zinc metasilicate ilmenite was studied in HISS, where its theoretical bandgap energy equals 7.18 eV.

NbW4RuC6 in P-6m2 was studied in PET-OMat-S (machine-learned potential) (remark: without LO-TO splitting), where its highest optical phonon frequency at Γ equals 734 1/cm.

K2CdZrO4 in I-4 was studied in DFT (r2SCAN), where its mean atomic volume equals 18.6 Å^3/atom.

Within hybrid DFT (HSE06), Sr2ZrMnO6 in Fm-3m (remark: not the ground state) is found to have a formation energy from the elements of -2.86 eV per atom.

Within DFT (r2SCAN), BaCa8As2P4 in P1 (remark: doubtful) is found to have an average electron effective mass of 0.77 m_0.

Within hybrid DFT (HSE06), La3As2Te in Immm is found to have a mean atomic volume of 30.8 Å^3/atom.

TiRu7 in Fmm2 was studied in r²SCAN+D3(BJ), where its theoretical bandgap energy equals 0.00 eV.

Within DFT (r2SCAN), Ca6Ni2PdIn3 in Cmmm is found to have a formation energy from the elements of -0.33 eV per atom.